Computed values

reactant adduct in the vapor-phase ligand-exchange step Ta(CH₃)₃Cl₂ + AlH₃ → TaH(CH₃)₂Cl₂ + AlH₂(CH₃), in the singlet electronic state by ωB97M-V//ωB97X-D3(BJ) (remark: not checked against measurements) -> enthalpy at 298 K relative to the separated reactants -87.5 kJ/mol
α-gallium(III) nitride, interstitial F atom (Fᵢ), net spin moment: 1 μB for charge 0, 0 μB for charge -1 by r²SCAN + one-dimensional multiphonon theory with HSE06 coupling (remark: one charge is never the lowest (negative U); from an extrapolated curve; other routes probably dominate; such values missed their lab check badly, and real capture can be far faster) -> direct multiphonon capture cross-section at 300 K (hole capture at charge -1) 9.6e-22 cm²
the gas-phase reaction Ru(C2H5)Cp(CO) + Si(OH)2(OSiH3)2 → RuH(OSi(OH)(OSiH3)2)(C2H5)Cp(CO), second reactant: a molecular model of a geminal silanol; surface modeled: silica by ωB97X-D3(BJ) (remark: a species has a lower, rearranged form) -> H-O distance (broken bond, in the product) 2.30 Å, H-O Mayer bond order (broken bond, in the product) 0.00, Ru-H distance (new bond in the product) 1.58 Å, Ru-H Mayer bond order (new bond in the product) 0.76, Ru-O distance (new bond in the product) 2.05 Å, Ru-O Mayer bond order (new bond in the product) 0.55
clean Ru(0001), bis(ethylcyclopentadienyl)ruthenium adsorbed on a full inhibitor layer of bis(dimethylamino)dimethylsilane (bound by SiMe2(NMe2)2 → SiC6H17N2* + ½ H2; 1.9 per nm²), less one molecule per cell,, lateral cell area: 1.57 nm² by r²SCAN+rVV10 (remark: not checked against measurements) -> molecular adsorption energy (negative if bound) -1.18 eV
copper in #225, freestanding NW (wire axis ∥ [110], D = 0.63 nm), 7-atom repeat unit by r2SCAN (remark: this method missed its lab check on elements' work functions) -> work function 4.47 eV
Hf₀.₅Zr₀.₅O₂ (Pca2₁) doped with Si at 6.25% of the cation sublattice, (001) film, -2% biaxial strain, Hf₁₅Zr₁₅Si₂O₆₄ SQS cell, homogeneous polarization switching with polar and spacer layers interchanged by r2SCAN (remark: the same calculation in r2SCAN+rVV10 missed its lab check; real films switch at far lower fields) -> intrinsic coercive field from the path's steepest slope (forward) 12.6 MV/cm, intrinsic coercive field from the path's steepest slope (backward) 9.8 MV/cm
amorphous SiO₂ surface with an OH density of 4.1 nm⁻², tetrakis(dimethylamido)hafnium adsorbed on a full inhibitor layer of butylphosphonic acid (bound by BuPO3H2 + OH* → PC4H10O3* + H2O; 3.4 per nm²), less one molecule per cell,, 10 Pa gas pressure, 1.45 nm² cell by transition-state theory on ωB97M-V//r²SCAN+rVV10 (remark: not checked against measurements; one patch of a glass that a learned potential made; the slab has a lower form; with estimated vibrations) -> log10 of the equilibrium fractional coverage by the intact molecule, ignoring reactions (250 °C) -4.5
clean Mo(110), N atom (in CH3N; bonded to C, and to 3 Mo of the surface) of the adsorbed product of the step NMe2* → NMe* + CH3* (earlier: NMe2 is adsorbed alone), θ = 0.89 nm⁻² by r²SCAN ΔSCF on r²SCAN+rVV10 geometries (remark: its lab check passed, but had no case like this; the product may have lower forms) -> core-level N 1s binding energy (from the Fermi level, calibrated to one measured line) 397.30 eV